{"compound": "TmMnGe", "space_group": "Pnma", "method": "DFT-r2SCAN", "absorptive part of the interband relative permittivity at 3 eV": 12, "absorptive part of the interband relative permittivity at 5 eV": 8.7}
{"compound": "Ba2Pt4AgAs3", "space_group": "P-4m2", "method": "DFT-r2SCAN", "absorptive part of the interband relative permittivity at 0.5 eV": 30, "absorptive part of the interband relative permittivity at 0.75 eV": 24, "absorptive part of the interband relative permittivity at 1 eV": 17, "absorptive part of the interband relative permittivity at 1.25 eV": 12, "absorptive part of the interband relative permittivity at 1.5 eV": 12, "absorptive part of the interband relative permittivity at 2 eV": 14}
{"compound": "Sr2ZrNbO6", "space_group": "Fm-3m", "method": "DFT-r2SCAN", "absorptive part of the interband relative permittivity at 3 eV": 0.34, "absorptive part of the interband relative permittivity at 5 eV": 1.7}
{"compound": "Ba3Mg2In9", "space_group": "Immm", "method": "DFT-r2SCAN", "absorptive part of the interband relative permittivity at 3 eV": 13, "absorptive part of the interband relative permittivity at 5 eV": 3.2}
{"compound": "TiCo4Si2", "space_group": "P42/mnm", "method": "DFT-r2SCAN", "absorptive part of the interband relative permittivity at 0.5 eV": 59, "absorptive part of the interband relative permittivity at 0.75 eV": 44, "absorptive part of the interband relative permittivity at 1 eV": 35, "absorptive part of the interband relative permittivity at 1.25 eV": 34, "absorptive part of the interband relative permittivity at 1.5 eV": 31, "absorptive part of the interband relative permittivity at 2 eV": 28}
{"compound": "SnBi2Se", "space_group": "P21/m", "method": "r2SCAN+rVV10", "absorptive part of the interband relative permittivity at 3 eV": 16, "absorptive part of the interband relative permittivity at 5 eV": 6.1}
{"compound": "Sn2SbAs", "space_group": "R3m", "method": "r2SCAN+rVV10", "absorptive part of the interband relative permittivity at 0.5 eV": 64, "absorptive part of the interband relative permittivity at 0.75 eV": 78, "absorptive part of the interband relative permittivity at 1 eV": 63, "absorptive part of the interband relative permittivity at 1.25 eV": 60, "absorptive part of the interband relative permittivity at 1.5 eV": 48, "absorptive part of the interband relative permittivity at 2 eV": 35}
{"compound": "Zr3Pd3Zn2Al", "space_group": "Amm2", "method": "DFT-r2SCAN", "absorptive part of the interband relative permittivity at 3 eV": 13, "absorptive part of the interband relative permittivity at 5 eV": 9.8}
{"compound": "SrY2Se3", "space_group": "P-3m1", "method": "r2SCAN+rVV10", "absorptive part of the interband relative permittivity at 3 eV": 0.71, "absorptive part of the interband relative permittivity at 5 eV": 6.5}
{"compound": "Sr2Ni3AgSb4", "space_group": "P-4m2", "method": "DFT-r2SCAN", "absorptive part of the interband relative permittivity at 0.5 eV": 59, "absorptive part of the interband relative permittivity at 0.75 eV": 44, "absorptive part of the interband relative permittivity at 1 eV": 26, "absorptive part of the interband relative permittivity at 1.25 eV": 16, "absorptive part of the interband relative permittivity at 1.5 eV": 12, "absorptive part of the interband relative permittivity at 2 eV": 6.3}
{"compound": "Rh2SnBi", "space_group": "Pmc21", "method": "DFT-r2SCAN", "absorptive part of the interband relative permittivity at 3 eV": 14, "absorptive part of the interband relative permittivity at 5 eV": 11}
{"compound": "CaCu4P2", "space_group": "P42/mnm", "method": "DFT-r2SCAN", "absorptive part of the interband relative permittivity at 0.5 eV": 11, "absorptive part of the interband relative permittivity at 0.75 eV": 7.8, "absorptive part of the interband relative permittivity at 1 eV": 13, "absorptive part of the interband relative permittivity at 1.25 eV": 22, "absorptive part of the interband relative permittivity at 1.5 eV": 16, "absorptive part of the interband relative permittivity at 2 eV": 16}
{"compound": "La3Ag3Ga2", "space_group": "Cmcm", "method": "DFT-r2SCAN", "absorptive part of the interband relative permittivity at 0.5 eV": 67, "absorptive part of the interband relative permittivity at 0.75 eV": 58, "absorptive part of the interband relative permittivity at 1 eV": 42, "absorptive part of the interband relative permittivity at 1.25 eV": 30, "absorptive part of the interband relative permittivity at 1.5 eV": 22, "absorptive part of the interband relative permittivity at 2 eV": 15}
{"compound": "BaPtIn5", "space_group": "P4/mmm", "method": "DFT-r2SCAN", "absorptive part of the interband relative permittivity at 3 eV": 10, "absorptive part of the interband relative permittivity at 5 eV": 5.1}
{"compound": "BaCa3Mg8", "space_group": "R3m", "method": "DFT-r2SCAN", "absorptive part of the interband relative permittivity at 0.5 eV": 86, "absorptive part of the interband relative permittivity at 0.75 eV": 51, "absorptive part of the interband relative permittivity at 1 eV": 47, "absorptive part of the interband relative permittivity at 1.25 eV": 26, "absorptive part of the interband relative permittivity at 1.5 eV": 14, "absorptive part of the interband relative permittivity at 2 eV": 5.8}
{"compound": "LaRhAuGe2", "space_group": "P4/nmm", "method": "DFT-r2SCAN", "absorptive part of the interband relative permittivity at 3 eV": 10, "absorptive part of the interband relative permittivity at 5 eV": 8.4}
{"compound": "Ti2Ir3Zn2", "space_group": "C2/m", "method": "DFT-r2SCAN", "absorptive part of the interband relative permittivity at 0.5 eV": 25, "absorptive part of the interband relative permittivity at 0.75 eV": 26, "absorptive part of the interband relative permittivity at 1 eV": 25, "absorptive part of the interband relative permittivity at 1.25 eV": 21, "absorptive part of the interband relative permittivity at 1.5 eV": 21, "absorptive part of the interband relative permittivity at 2 eV": 24}
{"compound": "CaZn9In2", "space_group": "R-3m", "method": "DFT-r2SCAN", "absorptive part of the interband relative permittivity at 3 eV": 10, "absorptive part of the interband relative permittivity at 5 eV": 2.2}
{"compound": "NbNi5Cu2", "space_group": "I4/mmm", "method": "DFT-r2SCAN", "absorptive part of the interband relative permittivity at 3 eV": 18, "absorptive part of the interband relative permittivity at 5 eV": 7.1}
{"compound": "Zr3Pd2Al7", "space_group": "R-3m", "method": "DFT-r2SCAN", "absorptive part of the interband relative permittivity at 0.5 eV": 41, "absorptive part of the interband relative permittivity at 0.75 eV": 35, "absorptive part of the interband relative permittivity at 1 eV": 25, "absorptive part of the interband relative permittivity at 1.25 eV": 28, "absorptive part of the interband relative permittivity at 1.5 eV": 28, "absorptive part of the interband relative permittivity at 2 eV": 23}
{"compound": "La6As2PS3", "space_group": "C2/m", "method": "r2SCAN+rVV10", "absorptive part of the interband relative permittivity at 0.5 eV": 4.5, "absorptive part of the interband relative permittivity at 0.75 eV": 1.2, "absorptive part of the interband relative permittivity at 1 eV": 0.51, "absorptive part of the interband relative permittivity at 1.25 eV": 0.31, "absorptive part of the interband relative permittivity at 1.5 eV": 0.27, "absorptive part of the interband relative permittivity at 2 eV": 1.0}
{"compound": "TaNbBeB", "space_group": "Amm2", "method": "DFT-r2SCAN", "absorptive part of the interband relative permittivity at 3 eV": 15, "absorptive part of the interband relative permittivity at 5 eV": 14}
{"compound": "Ta3Se4", "space_group": "P63/m", "method": "DFT-r2SCAN", "absorptive part of the interband relative permittivity at 3 eV": 10, "absorptive part of the interband relative permittivity at 5 eV": 11}
{"compound": "TbMgCo4", "space_group": "F-43m", "method": "DFT-r2SCAN", "absorptive part of the interband relative permittivity at 3 eV": 10, "absorptive part of the interband relative permittivity at 5 eV": 8.3}